amorphous In-Ga mixed oxide with a molar In-to-Ga ratio of 1:5, Ga atom (bonded to 4 O at 1.84 to 1.89 Å) (the higher in coupling of 2 such), pristine, quenched model 1; r2SCAN (remark: such values missed their lab check; a learned potential made the glass); ⁷¹Ga quadrupole coupling constant (C_Q) 10.0 MHz; EFG asymmetry parameter η 0.59
InP (F$\bar{4}$3m), non-dissociated screw dislocation, Burgers vector 1/2⟨110⟩, line along ⟨110⟩, core structure: shuffle set, in the middle of a six-membered ring, dipole array with cores 20 Å apart; dielectric-dependent r²SCAN hybrid on r²SCAN geometries (remark: the same calculation in HSE06 missed its lab check); highest occupied level relative to the bulk VBM (bulk band gap 1.5 eV) 0.16 eV; LUMO energy above the bulk valence-band edge, with a bulk bandgap of 1.5 eV 1.28 eV
gas-phase reaction Si(CH3)3(OH) → C2H6 + Si(CH3)(OH); PBE0-D3(BJ) (remark: not checked against measurements); heat of reaction, ΔH, at 298 K 238.7 kJ/mol; molar reaction entropy at 298 K, 1 bar 148 J/(mol K)
a Si dangling bond (backed by three Si) near the interface of SiO2 on Si(001) under 1.5% biaxial tension, 0.9 Å into the Si from interface 2; HSE06 (remark: one site in one model; this method missed its lab check); isotropic Si-29 hyperfine coupling constant of the atom with the largest spin density, charge state 0 -254.1 MHz
gaseous YCp3(py), py: pyridine; PBE0-D3(BJ); closest Y-C separation between the central atom and its ligands 2.678 Å; longest Y-C bond length, centre to ligand 2.748 Å; R(Y-N), central atom-ligand 2.584 Å; IAO atomic charge at the Y center 1.19 e; q$_{Bader}$(Y), central atom 1.97 e
pristine surface of amorphous InGaZnO$_{4}$, O atom (in CHO2; bonded to C, and to In of the surface) of reacted HCOOH (split into CHO2 (on In and Zn) and H (on O)), adsorbate coverage of 0.86 per nm²; HSE06 ΔSCF on r²SCAN+rVV10 geometries (remark: its lab check passed, but had no case like this; one small patch, and a learned potential made the glass; other products may be lower); O 1s XPS binding energy referred to the vacuum level of the surface before adsorption and calibrated to a single measured peak 538.24 eV; O 1s binding energy shift relative to the substrate peak 2.20 eV
HfV2H4 (I41/a), r2SCAN structure; HSE06; specific Sharvin conductance, (001) plane 0.410 ×10¹⁵ S/m²; specific Sharvin conductance, (100) plane 0.530 ×10¹⁵ S/m²; specific Sharvin conductance, (110) plane 0.523 ×10¹⁵ S/m²; specific Sharvin conductance, (101) plane 0.516 ×10¹⁵ S/m²; specific Sharvin conductance, (111) plane 0.523 ×10¹⁵ S/m²
free-standing rutile (P42/mnm) TiO$_{2}$(001) slab with 10 cation layers, under +2% biaxial strain, clean surfaces; LDA on r²SCAN+rVV10 geometries (remark: not checked against measurements; these methods wrongly put other TiO2 phases below rutile); energy relative to the bulk rutile (P42/mnm) phase without strain 473.8 meV per cation; energy of the equally strained crystal that it was cut from relative to the bulk rutile (P42/mnm) phase without strain 49.3 meV per cation
organosilicate glass (SiCOH) with one methyl group to three Si (modelled as Si30C10O55H30), reaction Si-O + H2O → Si-OH + H-O of one molecule with one Si-O bond, at one 1.62 Å bond picked for a low transition state, with the attacked Si bonded to 4 O, and the leaving O to 2 Si at an angle of 122° to the bond, with the molecule beside it, before it reacts; r²SCAN+rVV10 (remark: the glass is a bond-switching model); QTAIM charge of the attacked Si center 3.26 e; Bader effective charge of the departing O atom -1.63 e; net Bader charge on the reacting molecule's O -1.24 e; atoms-in-molecules (AIM) net charge of the transferred hydrogen 0.61 e
gas-phase reaction BCl2(NHEt) → BHCl2 + HN=CHMe; ωB97M(2)//PBE0-D3(BJ) (remark: not checked against measurements); ΔrH(298 K) 224.3 kJ/mol
fcc Ir(111)/C/fcc Ir(111) junction with 3.5 C atoms per nm², from bottom to top, no twist between close-packed directions, aligned leads; r²SCAN + Landauer transport (remark: this method missed its lab check on sharp joins of pure metals; an idealized interface); resistance-area product 0.162 fΩ m²; ⟨R⟩, average electron reflection probability 23.5 %; ballistic Landauer conductance per unit area 1.450 ×10¹⁵ S/m²
β-Si$_{3}$N$_{4}$(10$\bar{1}$0) with 3.0 HF/nm² adsorbed on the bare surface, 1.32 nm² surface cell; r²SCAN+rVV10 (remark: a rebuilt layer, which a real surface needn't reach); Q$_{Bader}$ (mean, before modification) of surface Si that ends up bonded to 1 added F 3.11 e; mean net atomic charge (Bader) after modification, surface Si with 1 added F neighbours 3.27 e; mean Si–N back-bond length before modification, for back bonds that stay intact, surface Si bonded to 1 of the added F 1.666 Å; mean Si–N back-bond length after modification, intact back bonds of surface Si bonded to 1 added F 1.718 Å
gas-phase oxygen transfer Pt(CH3)2(cod) + N2O → PtO(CH3)2(cod) + N2, cod: 1,5-cyclooctadiene; r²SCAN-D4//ωB97X-D3(BJ) (remark: the same calculation in ωB97M-V missed its lab check on activation energies); enthalpy barrier at 298 K with respect to the free reactants on the singlet potential energy surface 182.7 kJ/mol
amorphous Ga-Zn mixed oxide with a molar Ga-to-Zn ratio of 1:5, Ga atom (bonded to 4 O; 3.11 Å from the defect) at an O vacancy (charge +2; the missing O was bonded to 4 Zn; nearest metals Zn at 1.9 Å, Zn at 2.4 Å, Zn at 2.7 Å, Zn at 2.8 Å and Ga at 3.1 Å); HSE06 on r²SCAN geometries (remark: such values missed their lab check; a learned potential made the glass; includes a lasting rearrangement of the glass); ⁷¹Ga quadrupole coupling constant (C_Q) -18.1 MHz
Ti2C (Fd-3m), r2SCAN structure; HSE06; average Fermi velocity 4.47 ×10⁵ m/s
bare Ru(0001) surface, reaction [C4H7O]* + Hf(MeCp)2Me(OMe) → Me* + [C4H7O]Hf(MeCp)2(OMe)* (Hf(MeCp)2Me(OMe) = methoxo(methyl)bis(methylcyclopentadienyl)hafnium) at a full inhibitor layer of butanal (bound by butanal → C4H7O* + ½ H2; 3.8 per nm²), less one molecule per cell,, 1.57 nm² supercell, gas pressure 10 Pa; transition-state theory on optB88-vdW//r²SCAN+rVV10 (remark: not checked against measurements; an unconfirmed saddle; the product can fall back, so it assumes a further step that takes 1 s; with estimated vibrations); log10 of the site-normalised net rate (s⁻¹) at 150 °C, parallel reactions not considered 2.7; log10 of the site-normalised net rate (s⁻¹) at 250 °C, parallel reactions not considered -0.2; log10 of the site-normalised net rate (s⁻¹) at 350 °C, parallel reactions not considered -3.0
pristine Cu(111), ordered monolayer of the alcohol C12H26O (R-OH → RO* + ½ H2, R = dodecyl), coverage 4.55 molecules nm⁻², 1 per surface cell; r²SCAN+rVV10 on rev-vdW-DF2 geometries (remark: this kind of calculation missed its lab check; such changes were mostly too negative); change in work function after coating (Δφ) -1.66 eV
SiH2(NHtBu)2 adsorbed on fluorinated monoclinic ZrO2(-111), with 18.0 F per nm², intact molecule, surface coverage 0.75 nm^-2; HSE06-D3//r²SCAN+rVV10 (remark: not checked against measurements; the surface is metastable, as it has a lower form; a bond of the surface opens); energy of adsorption, negative when adsorption is favorable -1.32 eV
Σ11 (110) twist grain boundary in bcc Mo; r2SCAN (remark: not checked against measurements); work of separation per unit area 4.97 J m-2
interstitially incorporated Na in amorphous SiO$_{2}$, charge state +1, E$_{F}$ at midgap, averaged over the lowest-energy site of each cell; HSE06 on r²SCAN geometries (remark: not checked against measurements; a learned potential made the glass); insertion energy relative to an isolated Na atom -2.98 eV
hydrogen-passivated (2×1) reconstruction of the silicon (001) surface, outside the reaction site, reaction Ge2H6(g) → GeH3* + GeH3* (dissociative adsorption; GeH3 goes to the Si atom and GeH3 to the C atom) at the two atoms of one dimer (bare Si and bare C), 2.36 nm² surface cell; transition-state theory on ωB97M-V//r²SCAN+rVV10 (remark: r2SCAN+rVV10 missed its lab check on barriers); lg(r/s⁻¹) per free surface site, gas → TS, 1 Torr, 400 °C 0.1; lg(r/s⁻¹) per free surface site, gas → TS, 1 Torr, 600 °C 0.5; lg(r/s⁻¹) per free surface site, gas → TS, 1 Torr, 800 °C 0.8; lg(r/s⁻¹) per free surface site, gas → TS, 1 Torr, 1000 °C 1.1; log10 k$_{ads}$→TS (k in s⁻¹) at 400 °C 8.0; log10 k$_{ads}$→TS (k in s⁻¹) at 600 °C 8.9
CoI(CO)$_{3}$ → CoI(CO)$_{2}$ + CO (gas phase); B2GP-PLYP-D3(BJ)//ωB97X-D3(BJ) (remark: not checked against measurements; a ground state's spin is unsure); 0 K bond dissociation energy 1.11 eV
Ni vacancy on Ni/Si-terminated fluorite NiSi2(110), unreconstructed surface; PBEsol (remark: not checked against measurements; its lowest form is Si vacancy plus Si on Ni's site; which defect holds an off-stoichiometry is unsure; this ideal face wouldn't be stable in equilibrium); effective energy of formation at 300 °C with respect to the bulk stoichiometric crystal 0.19 eV
anatase-type TiO$_{2}$ doped with 1 Ti-site Sc and 1 O-site F per 16 formula units, most stable arrangement identified, unstressed, Pmm2 (No. 25), ideal anatase frame with a ≤ b; PBEsol (remark: the same calculation in r2SCAN+rVV10 missed its lab check); soft-mode wavenumber along a 236 cm^-1; soft-mode frequency (E ∥ b) 93 cm^-1; soft TO mode frequency for E ∥ c 312 cm^-1; soft-mode fraction of the ionic dielectric constant along a 0.58; soft-mode fraction of the ionic dielectric constant along b 0.10; c-axis soft-mode contribution normalized to the c-axis ionic dielectric constant 0.41